{"compound": "Fe2PdMn", "space_group": "P3m1", "system": "+1% biaxial strain in the (0001) plane", "method": "PBEsol", "remark": "not the ground state; doubtful", "N(E) within ~0.2 eV of EF [states/eV per atom]": 1.189, "mean magnitude of the group velocity on the Fermi surface [10⁵ m/s]": 2.670, "spin polarization P close to the Fermi level [%]": -12.19, "largest single-site spin moment (m_max) [Bohr magnetons]": 2.300, "strain energy per atom [meV per atom]": 3.138, "mean in-plane stress σ∥ (positive = tensile) [GPa]": 4.261}
{"compound": "wurtzite ZnSe", "space_group": "P63mc", "method": "r2SCAN", "calculated energy band gap [eV]": 1.92, "experimental value": "band gap = 2.8 eV (wurtzite)"}